Simulation summary

Within DFT-r2SCAN, PtRh$_2$W (Ama2) is found to have a CIE 1976 lightness of 83, a CIELAB red-green coordinate a* of 1, a CIELAB yellow-blue coordinate b* of -3 and a chroma in the CIE L*a*b* colour space of 3.
Within r2SCAN shifted to the HSE06 gap, AlBaGaO$_4$ (C2) is found to have a refractive index in the long-wavelength limit of 1.71, an electronic part of the relative permittivity (ε$_{el}$) of 2.91, a refractive index at 589 nm of 1.73, a long-wavelength Δn of 0.029, a birefringence at 589 nm of 0.030 and an Abbe coefficient of 49.
Within r2SCAN+rVV10, CdI$_4$S$_8$Sb$_6$ (P$\bar{1}$) is found to have an occupied S 3p band centre relative to the VBM of -2.61 eV, a 5p-projected electron count per I site in the occupied bands of 5.3 and an occupied I 5p band centre relative to the VBM of -1.48 eV.
Within DFT-r2SCAN, CoMn$_3$ (I4/mmm) is found to have a ρ × λ (worst axis) of 36.5 ×10⁻¹⁶ Ω m² and a current spin polarisation P of 70 %.
Within DFT-r2SCAN, InLa$_6$Pt$_2$ (C2/m) is found to have a minimum La–Pt interatomic distance of 2.74 Å and a minimum La–In interatomic distance of 3.40 Å.
CuPbSSe$_2$Y (Cmcm) was studied in r2SCAN shifted to the HSE06 gap+SOC, where its index of refraction for a-polarized light (589 nm) equals 3.87, its refractive index along the b axis at 589 nm equals 3.69 and its refractive index along the c axis at 589 nm equals 3.65.
Within DFT-r2SCAN, LaNiPdSb$_2$ (P4/nmm) is found to have a reflectivity (450 nm) of 44 %, a reflectivity (550 nm) of 47 %, a reflectivity (633 nm) of 50 % and a reflectivity (650 nm) of 50 %.
Bi$_2$NSr$_4$ (I4/mmm) was studied in r2SCAN+rVV10, where its imaginary part of the dielectric constant due to interband transitions at 0.5 eV equals 23, its imaginary part of the dielectric constant due to interband transitions at 0.75 eV equals 7.3, its imaginary part of the dielectric constant due to interband transitions at 1 eV equals 6.5, its imaginary part of the dielectric constant due to interband transitions at 1.25 eV equals 8.2, its imaginary part of the dielectric constant due to interband transitions at 1.5 eV equals 0.62 and its imaginary part of the dielectric constant due to interband transitions at 2 eV equals 0.40.